Computed values

Within r2SCAN meta-GGA, BaMn2Sb2 (space group I4/mmm, tetragonal) is found to have a cohesive energy E_coh of 3.46 eV atom⁻¹.
ZnAl2O4 spinel was studied in r²SCAN+rVV10, where its cohesive energy E_coh equals 5.89 eV atom⁻¹.
Within RPA, hexagonal Laves phase ZrAl2 (r2SCAN-optimized structure) is found to have a cohesive energy E_coh of 4.70 eV atom⁻¹.
B1 YN (r2SCAN-optimized structure) was studied in AFQMC, where its cohesive energy E_coh equals 6.51 eV atom⁻¹. When YN (Fm-3m) is measured, the cohesive energy is 1197 kJ/mol (heats of formation).
Ni2B (space group I4/mcm, tetragonal) was studied in r2SCAN meta-GGA, where its cohesive energy E_coh equals 5.43 eV atom⁻¹.
MnB4 (space group P21/c, monoclinic) was studied in r2SCAN meta-GGA, where its cohesive energy E_coh equals 5.81 eV atom⁻¹.
Within RPA, cohenite (Fe3C) (r2SCAN-optimized structure) is found to have a cohesive energy E_coh of 4.89 eV atom⁻¹.
Within AFQMC, rock salt LiH (r2SCAN-optimized structure) is found to have a cohesive energy E_coh of 2.48 eV atom⁻¹. Experimentally, it has a cohesive energy of 112.1 kcal/mol (atomization energy per formula unit).
Within r2SCAN meta-GGA, A15 V3Ga is found to have a cohesive energy E_coh of 4.46 eV atom⁻¹.
pyrochlore La2Zr2O7 was studied in r2SCAN meta-GGA, where its cohesive energy E_coh equals 7.35 eV atom⁻¹.
Ti2GaN MAX phase was studied in r²SCAN+rVV10, where its cohesive energy E_coh equals 5.79 eV atom⁻¹.
Within r2SCAN meta-GGA, Tl3TaS4 (space group I-43m, cubic) is found to have a cohesive energy E_coh of 4.05 eV atom⁻¹.